{"formula": "an O vacancy with added NH near the interface of amorphous HfO2 on amorphous SiO2", "case": "1.2 Å into the amorphous HfO2 from interface 1", "xc": "TASK", "remark": "one site in one model; shallow levels aren't counted; the passivant doesn't stay bonded at the defect; includes a wider rearrangement of the stack; a more oxidized form may be more stable; its depth differs with its charge", "energetically favored charge state with the Fermi level at the top of the valence band of amorphous HfO2 [e]": 6, "defect charge state with the Fermi level at the conduction band edge of amorphous HfO2 [e]": 0.00}